{"formula": "tetragonal (P42/nmc) ZrO2 with N on 3.12% of the anion sites and compensating vacancies on 1.56% of the O sites", "case": "clamped to the polar phase's (001) plane at -2% biaxial strain, in its own lowest orientation, Zr32O61N2 cell", "xc": "r²SCAN+rVV10", "mean Born effective charge of Zr [e]": 5.43, "mean Born effective charge of O [e]": -2.74, "mean Born effective charge of N [e]": -3.38}
{"formula": "P21/c monoclinic HfO2 doped with Zr on 75% of cation sites, dopants filling adjacent cation planes in turn, planes normal to b of the polar phase", "case": "Zr24Hf8O64 cell at its equilibrium lattice parameters", "xc": "r²SCAN+rVV10", "mean Born effective charge of Zr [e]": 5.27, "mean Born effective charge of Hf [e]": 5.23, "mean Born effective charge of O [e]": -2.63}
{"formula": "wurtzite Al0.75Sc0.25N co-doped with Ca (2.08% of cation sites) and Zr (2.08% of cation sites)", "case": "fully relaxed Al34Sc12ZrCaN48 supercell, one special quasi-random structure", "xc": "r²SCAN+rVV10", "mean Born effective charge of Zr (perpendicular to c) [e]": 3.97, "mean Born effective charge of Zr (along c) [e]": 4.38, "mean Born effective charge of N (perpendicular to c) [e]": -2.73, "mean Born effective charge of N (along c) [e]": -2.88}
{"formula": "ferroelectric orthorhombic phase of HfO2 with 25% Zr on cation sites, the dopants filling neighbouring cation layers perpendicular to [010] one after another", "case": "Hf24Zr8O64 cell at its equilibrium lattice parameters", "xc": "r²SCAN+rVV10", "mean Born effective charge of Zr [e]": 5.29, "mean Born effective charge of Hf [e]": 5.23, "mean Born effective charge of O [e]": -2.62}
{"formula": "ZrO2 (Pca2₁)", "case": "(111) thin film under +3% biaxial strain", "xc": "r²SCAN+rVV10", "mean Born effective charge of Zr [e]": 5.37, "mean Born effective charge of O [e]": -2.69}
{"formula": "polar orthorhombic (Pca21) HfO2 with Zr on 50% of the cation sites, with the dopants filling adjacent cation planes in turn, normal to the polar phase's b axis", "case": "stress-free, Hf16Zr16O64 cell", "xc": "r²SCAN+rVV10", "mean Born effective charge of Zr [e]": 5.31, "mean Born effective charge of Hf [e]": 5.27, "mean Born effective charge of O [e]": -2.65}
{"formula": "polar orthorhombic (Pca21) ZrO2 with uncompensated vacancies on 1.56% of the O sites", "case": "(001) film at +2% biaxial strain, Zr32O63 cell", "xc": "r²SCAN+rVV10", "mean Born effective charge of Zr [e]": 5.33, "mean Born effective charge of O [e]": -2.71}